Simulation summary

Task: estimate the r²SCAN result for Zn on Al's site at the P core of the 30° Shockley partial in AlP [F-43m] (Burgers vector 1/6⟨112⟩, line along ⟨110⟩, glide plane (111), core structure: glide set, with its core atoms paired along the line, one defect per 15.5 Å of line).
Answer: d$_{min}$(Zn–X) in bulk, X = any neighboring atom, charge state -1 2.37 Å and Löwdin atomic charge on Zn in the bulk (q = -1) 1.29 e